An In atom (with a share of the trapped electrons; neighbours O at 2.07, 2.14 and 2.22 Å; nearest metal Zn at 2.58 Å; 1.84 Å from the defect) at an O vacancy (charge 0; the missing O was bonded to 3 In and 1 Zn; nearest metals Zn at 1.8 Å, In at 1.8 Å, In at 2.5 Å, In at 2.7 Å and Zn at 3.8 Å) in amorphous In-Zn-O with In:Zn = 2:1 was studied in HSE06 ΔSCF on r2SCAN geometries (remark: not checked against measurements; a learned potential made the glass), where its In 3d XPS binding energy shift vs. the mean over In atoms in the defect-free film equals -0.58 eV.
The reaction Al(CH3)2* → AlCH3* + CH3* (decomposition of an adsorbed fragment; the group's CH3 moves to a surface In atom that is bonded to its site, and its Al atom bonds to a surface P atom that is two bonds from its site) at two bonded surface atoms (In-CH3 and P-Al(CH3)2) on otherwise unpassivated InP(110) surface (cell cross-section 1.47 nm² parallel to the surface) was studied in transition-state theory on r2SCAN+rVV10 (remark: this method missed its lab check on barriers; the surface rearranged as it relaxed), where its log k (base 10, s⁻¹) relative to the beginning of the reaction pathway, T = 400 °C equals 7.2, its log k (base 10, s⁻¹) relative to the beginning of the reaction pathway, T = 550 °C equals 8.2 and its log k (base 10, s⁻¹) relative to the beginning of the reaction pathway, T = 700 °C equals 8.9.
Within rev-vdW-DF2, the band of the Si-O stretch of OH bonded to Si (mixed with the bend of OH bonded to Si; motion of the slab's own bonds; the 2nd highest in wavenumber of 3 such; one mode per cell) at the reacting site after the step O-HfBr3* + H → O-HfBr2* + HBr (earlier: HfBr4 binds at O-H and loses Br as HBr) on α-cristobalite SiO2(101) surface with 4.9 single silanol groups per nm² (cell covering 1.6 square nanometres) (remark: not checked against measurements; the product may have lower forms) is found to have an integrated IR absorption intensity per cell, polarised along the surface normal of 66 km/mol.
NH2 adsorbed on Rh(211) precovered with 9.4 NH per nm² (1.07 nm² cell) was studied in RPBE//rev-vdW-DF2 (remark: the same calculation in rev-vdW-DF2 missed its lab check on clean surfaces), where its ΔEf [NH3(g)/H2(g) reference] equals 0.52 eV and its change in adsorbate binding energy from the clean surface (positive = weakened, negative = strengthened) equals 1.04 eV.